First-principles data

| Compound | Symmetry | Case | Method | Remark | Result |
|---|---|---|---|---|---|
| unsaturated Si bond with three Si back-bonds near the SiO2/Si0.75Ge0.25(001) interface, Si0.75Ge0.25 being strained to Si | - | 0.8 Å into the Si0.75Ge0.25 from interface 2, total charge +1, reaction: Si-H → H in one of that atom's back bonds | HISS | one path at one site in one model; the products have a lower arrangement; the same calculation in HSE06 missed its lab check | ΔEFS vs. neutral passivated site and a hole at the Si0.75Ge0.25 valence band maximum 1.56 eV |
| monoclinic hafnia | P21/c | (Ti_Hf–Lu_Hf) defect complex, charge 0, spin 1/2, about C1 symmetry, nucleus: O with 1 Ti at 1.82 Å, 1 Hf at 2.19 Å and 1 Lu at 2.24 Å, 2.58 Å from the atom with the most spin | hybrid DFT (HSE06) | - | a_iso(¹⁷O) -15.1 MHz; anisotropic ¹⁷O hyperfine coupling constant b (A∥ = a + 2b) -14.7 MHz; net spin within the atom's Voronoi cell 0.089 electrons; local s-channel spin population (PAW-sphere projection) 0.002 electrons; p-projected spin magnetization within the atom's PAW sphere 0.079 electrons |
| cubic boron arsenide | F-43m | Au_B center | r2SCAN with HSE06 band edges | spin-orbit coupling matters here, and is left out; less sure for a partly filled d or f shell; a charge may not be stable | E(2-/-) - E_VBM 1.65 eV; E_CBM - E(2-/-) 0.18 eV |
| amorphous Ta50Si20N30 with one Ta atom replaced by Be | - | mean over sites | DFT (r2SCAN) | not checked against measurements; a learned potential made the glass | substitutional energy with respect to bulk beryllium and bulk tantalum 1.19 eV |